Computed values

bare Ru(0001) slab, reaction Ti(NMe2)4 → Ti(NMe2)3* + NMe2* (Ti(NMe2)4 = tetrakis(dimethylamido)titanium) at a full inhibitor layer of aniline (bound by aniline → C6H6N* + ½ H2; 1.9 per nm²), 1.57 nm² supercell, gas pressure 10 Pa | transition-state theory on optB88-vdW//r2SCAN+rVV10 (remark: not checked against measurements; from a constrained structure, not a true saddle; the product can fall back, so it assumes a further step that takes 1 s; with estimated vibrations) | log10 of the net rate per site in s⁻¹, ignoring competing reactions (150 °C): -13.0 | log10 of the net rate per site in s⁻¹, ignoring competing reactions (250 °C): -14.4 | log10 of the net rate per site in s⁻¹, ignoring competing reactions (350 °C): -15.3
Al(CH3)2Cl + RuF5 → Al(CH3)2ClF + RuF4 reaction with all species adsorbed on Al-terminated RuAl(100) | harmonic transition-state theory on r2SCAN+rVV10//rev-vdW-DF2 (remark: the same calculation in rev-vdW-DF2 missed its lab check on barriers) | log10 of the forward rate constant in s⁻¹ (200 °C, per site at unit coverages): 8.0 | log10 of the forward rate constant in s⁻¹ (300 °C, per site at unit coverages): 9.0 | log10 of the forward rate constant in s⁻¹ (400 °C, per site at unit coverages): 9.6 | log10 of the backward rate constant in s⁻¹ (300 °C, per site at unit coverages): -10.7
the reaction CH2CH* → C2H2* + H* on Si-terminated NbSi2(10-12) | rev-vdW-DF2 (remark: not checked against measurements) | reaction energy (each species adsorbed separately): -0.10 eV
surface reaction Al(N(CH$_3$)$_2$)Br$_2$(ads) → AlBr$_2$(ads) + N(CH$_3$)$_2$(ads) on Al-terminated γ-TiAl(110) | r2SCAN+rVV10//rev-vdW-DF2 (remark: this method puts whole depositions too far uphill; the slab's lower magnetic state isn't used) | reaction energy (each species adsorbed separately): 0.37 eV
Mg at the coincidence interface of Mo(110) with Al-terminated α-Al2O3(0001), one solute atom per 0.77 nm², matched at 11:4 surface cells, rotated by 7.1°, Al2O3 strained by 2.4% and -3.9% | DFT-PBEsol (remark: not checked against measurements; an idealized interface, with no sites tried inside the Al2O3; the cell's two interfaces act on each other across the thin layer) | segregation energy from a substitutional site in bulk Mo (negative if bound) (most stable site): -2.09 eV
Ni(acac) adsorbed on Al/Ni-terminated NiAl(110), acac: acetylacetonate | optB88-vdW//rev-vdW-DF2 (remark: the same calculation in rev-vdW-DF2 missed its lab check) | formation energy (against Ni(s), CH4(g), H2O(g) and H2(g)): 4.41 eV
planar-constrained hexagonal h-AlN with 33.3% of the cations replaced by Lu, lattice-matched in plane to wurtzite (0001), biaxially strained by 0%, one SQS supercell (Al$_{32}$Lu$_{16}$N$_{48}$) | HSE06 on r2SCAN+rVV10 geometries (remark: this method missed its lab check) | computed band gap (counting any defect levels): 2.56 eV
clean α-MoO$_3$(010) surface with an adsorbed Rh_3 cluster, lowest-energy geometry found, no chemical reaction with the support | DFT-PBEsol (remark: the same calculation in r2SCAN+rVV10 missed its lab check) | binding energy per atom against isolated adatoms (positive if bound): 0.41 eV | energy per atom relative to the bulk metal: 2.04 eV | binding energy per atom against free atoms (positive if bound): 4.63 eV
BaCu$_2$Ga in R$\bar{3}$m, #166, r²SCAN geometry | HSE06 + Boltzmann transport with a constant relaxation time (remark: the same calculation in r2SCAN missed its lab check on Hall coefficients for a constant mean free path; so anisotropic that a polycrystal's value can lie far from the mean) | ordinary weak-field Hall coefficient at 295 K (negative if electron-like) (field along a): 0.893 ×10⁻¹⁰ m³/C | ordinary weak-field Hall coefficient at 295 K (negative if electron-like) (field along c): 2.34 ×10⁻¹⁰ m³/C | ordinary weak-field Hall coefficient at 295 K (negative if electron-like) (averaged over directions): 1.38 ×10⁻¹⁰ m³/C
amorphous SiO$_2$ with 4.1 OH/nm², reaction O-[C3H9Si]* + MoO2Cl2 → O-MoO2Cl* + [C3H9Si]Cl at a full inhibitor layer of hexamethyldisilazane (bound by SiMe3(NHSiMe3) + H* → SiC3H9* + SiC3H11N; 2.8 per nm²), less one molecule per cell,, 1.45 nm² supercell, gas pressure 10 Pa | transition-state theory on rev-vdW-DF2//r2SCAN+rVV10 (remark: not checked against measurements; one patch of a glass that a learned potential made; the slab has a lower form; with estimated vibrations) | log10 of the rate constant of the reaction from the adsorbed state in s⁻¹ (400 °C): 1.1
reactant complex (RC) for MoOF$_4$ + Si(OH)(NH$_2$)$_3$ → MoO(OSi(NH$_2$)$_3$)F$_3$ + HF in the gas phase, singlet; second reactant: a molecular model of a silanol on nitride; surface modeled: silicon nitride | PBE0-D3(BJ)//ωB97X-D3(BJ) (remark: not checked against measurements) | enthalpy at 298 K relative to the separated reactants: -98.7 kJ/mol
a-C:H with 36 at.% H (modeled as C$_{96}$H$_{54}$), one Ne atom, bottleneck of a single cell, C21 ring, center 1.44 Å from nearest unperturbed host atom, min. contact Ne–H 1.91 Å | transition-state theory on r2SCAN+rVV10 (remark: not checked against measurements; the glass is a bond-switching model; uncertain by an order of magnitude or more; a real film may be far more permeable) | log10 of the permeability in mol/(m s Pa) (that cell's, dilute gas, 25 °C): -25.5 | log10 of the permeability in mol/(m s Pa) (that cell's, dilute gas, 200 °C): -21.2 | log10 of the permeability in mol/(m s Pa) (that cell's, dilute gas, 400 °C): -18.9
monoclinic Ga$_2$O$_3$ (β phase, C2/m) with a substitutional Ta density of 6.3×10²⁰/cm³ (1.67% of the Ga lattice sites), charge-neutral periodic doping, site bonded to 6 oxygen atoms, cell fixed to the undoped r2SCAN lattice, no spin-orbit interaction | TASK on r2SCAN geometries (remark: not checked against measurements) | band velocity relative to the undoped band's (corrected for the array's band folding, at the Fermi surface): 0.96 | spectral weight kept by the unfolded band (at the Fermi surface): 96 % | share of the band on Ta (at the Fermi surface): 2.5 % | share of the band on the replaced atom before doping (at the Fermi surface): 0.9 %
the gas-phase silylation AlF3 + Si2H6 → Al(SiH3)F2 + SiH3F | transition-state theory with Eckart tunneling on ωB97M-V//ωB97X-D3(BJ) (remark: not checked against measurements) | log10 of the rate constant in cm³ molecule⁻¹ s⁻¹ (100 °C, high-pressure limit): -24.4 | log10 of the rate constant in cm³ molecule⁻¹ s⁻¹ (200 °C, high-pressure limit): -22.1 | log10 of the rate constant in cm³ molecule⁻¹ s⁻¹ (300 °C, high-pressure limit): -20.6 | log10 of the rate constant in cm³ molecule⁻¹ s⁻¹ (400 °C, high-pressure limit): -19.6
monoclinic hafnium oxide, S substitutional on O, O site with 3 Hf ligands, mean bond length 2.08 Å, net spin moment 0 μB when the charge is +4 and 1 μB when it is +3, metastable geometry at charge +3 | DFT-r2SCAN (remark: it has rearranged away from the named sites; the same atoms are lower as another defect; one charge is never the lowest (negative U); such values missed their lab check) | relaxation energy (charge +4, from the geometry of charge +3): 2.04 eV | Huang Rhys factor (charge +4, from the geometry of charge +3): 35 | effective phonon energy (charge +4, along the +4/+3 configuration coordinate): 56 meV | relaxation energy (charge +3, from the geometry of charge +4): 1.91 eV | Huang Rhys factor (charge +3, from the geometry of charge +4): 78 | effective phonon energy (charge +3, along the +4/+3 configuration coordinate): 22 meV
(100)-(2×1) Si$_{0.5}$Ge$_{0.5}$ with one Cl on each dimer atom, etch step (*Si)SiCl3 + *Ge-Cl → *Si-*Ge + SiCl4(g) (SiCl4 leaving, with a neighbour's Cl; once the site has reacted with 2 Cl2), surface unit cell of 1.22 nm² | r2SCAN+rVV10 (remark: this method missed its lab check on barriers; includes the strain of a crowded layer; one random arrangement of the alloy) | activation barrier: 0.52 eV